Compound  Method  Remark  Energy of the defect at the boundary minus that of the same defect in bulk NiSi<sub>2</sub> [eV]
diffusion of the interstitial N along the Σ11 (113)[1-10] symmetric tilt grain boundary in fluorite NiSi2  DFT (PBEsol)  not checked against measurements; some host atoms leave their sites in the lowest form  -1.70